First-principles data

[ωB97X-D3(BJ)] association complex formed by Sc(C2H5)Cl2 and Zn(C2H5)2 in the gas phase before they exchange ligands to yield Sc(C2H5)2Cl and Zn(C2H5)Cl, spin singlet: Sc-Cl distance (bond that the reaction breaks) = 2.36 Å, Sc-Cl Mayer bond order (bond that the reaction breaks) = 0.94, Zn-C distance (bond that the reaction breaks) = 2.26 Å, Zn-C Mayer bond order (bond that the reaction breaks) = 0.40, Sc-C distance (bond that the reaction forms) = 2.20 Å, Sc-C Mayer bond order (bond that the reaction forms) = 0.69
[ωB97X-D3(BJ)] gaseous ScCl2(NEt2)⁺, doublet, cation of: dichloro(diethylamido)scandium: Sc-Cl distance (center to ligand) = 2.236 Å, Sc-N distance = 2.156 Å, Cl-Sc-Cl angle = 129 degrees, smallest Cl-Sc-N angle = 111 degrees, largest Cl-Sc-N angle = 112 degrees
[ωB97X-D3(BJ)] insertion reaction ScCl3 + SiHCl → Sc(SiHCl2)Cl2 in the gas phase: Sc-Cl distance (reacting bond in the first reactant) = 2.27 Å, Sc-Cl Mayer bond order (reacting bond in the first reactant) = 1.09, Hirshfeld charge on the Sc in the first reactant = 0.70 e
[ωB97X-D3(BJ)] transition state for the gas-phase silylation reaction ScCl3 + Si2Cl6 → Sc(SiCl3)Cl2 + SiCl4, on the singlet potential energy surface: Sc-Cl distance (breaking bond) = 2.86 Å, Sc-Cl Mayer bond order (breaking bond) = 0.25, Si-Si distance (breaking bond) = 2.85 Å, Si-Si Mayer bond order (breaking bond) = 0.36, Sc-Si distance (forming bond) = 2.74 Å, Sc-Si Mayer bond order (forming bond) = 0.43